| Formula | System | Functional | Remark | Result |
|---|---|---|---|---|
| clean Pt(111) | O atom (bonded to H and C; donating an H bond to O) of intact adsorbed acetylacetone (enol), coverage 0.94 per nm² | PBEsol ΔSCF on r2SCAN+rVV10 geometries | its lab check passed, but had no case like this | core-level O 1s binding energy (from the Fermi level, calibrated to one measured line) 532.19 eV |
| hydroxylated monoclinic HfO2(-111), with 2.3 terminal OH and 2.3 bridging OH per nm² | surface O atom (bonded to 3 Hf, and to Zr of the adsorbate; 1.5 Å below the adsorbate-free surface's top heavy atom) beside the adsorbed product of the step O-H* + O-Zr(NMe2)3* → (O)2Zr(NMe2)2* + HNMe2 (earlier: Zr(NMe2)4 binds at O-H and loses NMe2 as HNMe2), coverage 0.76 per nm² | PBEsol ΔSCF on r2SCAN+rVV10 geometries | its lab check passed, but had no case like this; the product may have lower forms | core-level O 1s binding energy (from the vacuum level of the adsorbate-free surface, calibrated to one measured line) 535.39 eV; core-level O 1s binding-energy shift (relative to the substrate's own line) 0.04 eV |
| SnO<sub>2</sub>(110) (rutile), hydroxylated, with 4.7 terminal OH/nm² and 4.7 bridging OH/nm² | surface O atom (bonded to H and Sn, and to Ga of the adsorbate; 0.1 Å above the adsorbate-free surface's top heavy atom; one of 2 alike) beside the adsorbed product of the step O-H* + O-GaEt2* → (O)2GaEt* + C2H6 (earlier: GaEt3 binds at O-H and loses Et as C2H6), coverage 0.78 per nm² | PBEsol ΔSCF on r2SCAN+rVV10 geometries | its lab check passed, but had no case like this; the product may have lower forms | core-level O 1s binding energy (from the vacuum level of the adsorbate-free surface, calibrated to one measured line) 537.27 eV; core-level O 1s binding-energy shift (relative to the substrate's own line) 1.33 eV |
| bixbyite In<sub>2</sub>O<sub>3</sub> exposing an adsorbate-free (111) plane | O atom (bonded to H and C; donating an H bond to O) of intact adsorbed acetic acid, coverage 0.56 per nm² | HSE06 ΔSCF on r2SCAN+rVV10 geometries | at best metastable, as a reacted form is lower | core-level O 1s binding energy (from the vacuum level of the adsorbate-free surface, calibrated to one measured line) 536.98 eV; core-level O 1s binding-energy shift (relative to the substrate's own line) 2.08 eV |
| pristine (10-10)-oriented slab of wurtzite-phase ZnO | surface O atom (bonded to Mo of the adsorbate; 4.5 Å above the adsorbate-free surface's top heavy atom) beside reacted MoF6 (split into F5MoO (with O from the slab, on Zn) and F (on Zn)), coverage 0.75 per nm² | PBEsol ΔSCF on r2SCAN+rVV10 geometries | its lab check passed, but had no case like this; other products may be lower; less sure, as electrons probably drifted into a level that the hole pulls down | core-level O 1s binding energy (from the vacuum level of the adsorbate-free surface, calibrated to one measured line) 537.15 eV; core-level O 1s binding-energy shift (relative to the substrate's own line) 1.54 eV |
| hydroxylated (0001) surface of hexagonal La<sub>2</sub>O<sub>3</sub> with 10.0 OH groups per nm² | surface O atom (bonded to H and 2 La, and to Ta of the adsorbate; donating an H bond to O; 0.1 Å below the adsorbate-free surface's top heavy atom) beside the adsorbed product of the step O-H* + O-Ta(NMe2)4* → (O)2Ta(NMe2)3* + HNMe2 (earlier: Ta(NMe2)5 binds at O-H and loses NMe2 as HNMe2), coverage 0.83 per nm² | PBEsol ΔSCF on r2SCAN+rVV10 geometries | its lab check passed, but had no case like this; one of several forms of this termination; the surface is metastable, as it has a lower form; the product may have lower forms; a little less sure, as it converged slowly | core-level O 1s binding energy (from the vacuum level of the adsorbate-free surface, calibrated to one measured line) 534.70 eV |
| bare cubic TaN(100), distorted | O atom (in ClMoO2; bonded to Mo, and to Ta of the surface; one of 2 alike) of the adsorbed product of the step MoO2Cl2 → MoO2Cl* + Cl*, coverage 0.65 per nm² | RPBE ΔSCF on r2SCAN+rVV10 geometries | its lab check passed, but had no case like this; the thin slab distorts; the surface is metastable, as it has a lower form; the program warned about the relaxation's electronic state; the slab is probably too thin, so it may be 0.4 eV off; the product may have lower forms | core-level O 1s binding energy (from the Fermi level, calibrated to one measured line) 530.05 eV |
| hydroxylated β-Ga2O3(010), with 5.8 terminal OH and 5.8 bridging OH per nm² | O atom (bonded to H and C; donating an H bond to O) of intact adsorbed HCOOH, coverage 0.73 per nm² | PBEsol ΔSCF on r2SCAN+rVV10 geometries | its lab check passed, but had no case like this; partly dissociated, with a bond stretched by over 18%; at best metastable, as a reacted form is lower | core-level O 1s binding energy (from the vacuum level of the adsorbate-free surface, calibrated to one measured line) 538.25 eV; core-level O 1s binding-energy shift (relative to the substrate's own line) 2.48 eV |
| bare monoclinic ZrO2(-111) | surface O atom (bonded to 2 Zr, and to Mo of the adsorbate; 0.1 Å above the adsorbate-free surface's top heavy atom) beside intact adsorbed MoOCl4, coverage 0.75 per nm² | r2SCAN ΔSCF on r2SCAN+rVV10 geometries | its lab check passed, but had no case like this; partly dissociated, with a bond stretched by over 18% | core-level O 1s binding energy (from the vacuum level of the adsorbate-free surface, calibrated to one measured line) 536.01 eV; core-level O 1s binding-energy shift (relative to the substrate's own line) 0.86 eV; initial-state part of the O 1s shift (relative to the substrate's own line) 1.05 eV; final-state (screening) part of the O 1s shift (relative to the substrate's own line) -0.19 eV |
| am-SiO<sub>2</sub> with a surface OH concentration of 4.1 per nm² | O atom (in C2H5OSi; bonded to C and Si) of the adsorbed product of the step O-H* + (O)2Si(OEt)2* → (O)3Si(OEt)* + EtOH (earlier: Si(OEt)4 binds at O-H and loses OEt as EtOH, then the grafted group loses OEt as EtOH to another O-H), coverage 0.69 per nm² | r2SCAN ΔSCF on r2SCAN+rVV10 geometries | its lab check passed, but had no case like this; one small patch, and a learned potential made the glass; the surface is metastable, as it has a lower form; the product may have lower forms | core-level O 1s binding energy (from the vacuum level of the adsorbate-free surface, calibrated to one measured line) 537.81 eV; core-level O 1s binding-energy shift (relative to the substrate's own line) -0.39 eV; initial-state part of the O 1s shift (relative to the substrate's own line) -0.53 eV; final-state (screening) part of the O 1s shift (relative to the substrate's own line) 0.14 eV |
| m-HfO<sub>2</sub>(010) between two Mo(110) contacts (5.6 extra O/nm²) | O atom (bonded to 2 Hf at 2.08 Å and 2 Mo at 2.27 to 2.41 Å; 2.4 Å from the defect's centre; 1.9 Å into the monoclinic HfO2(010) from the electrode's outer plane) at an O vacancy (4.3 Å into the monoclinic HfO2(010) from the electrode's outer plane) in a stack | r2SCAN ΔSCF | atoms' shifts narrowly missed their lab check; one small model of the interface; a lower structure may be missing; the oxide's binding energies are probably too high | core-level O 1s binding energy (from the Fermi level, calibrated to one measured line) 530.82 eV |
| monoclinic HfO2(001) between Ti3AlC(001) electrodes | O atom (bonded to 1 Si at 1.63 Å, 1 Hf at 2.04 Å and 1 Ti at 2.07 Å; bonded to the added Si; 2.0 Å into the monoclinic HfO2(001) from the electrode's outer plane) at Si on Hf's site (2.9 Å into the monoclinic HfO2(001) from the electrode's outer plane) in a stack | LAK ΔSCF on r2SCAN geometries | atoms' shifts narrowly missed their lab check; one small model of the interface; the stack's own moments are left out; the oxide's binding energies are probably too high | core-level O 1s binding energy (from the Fermi level, calibrated to one measured line) 532.00 eV |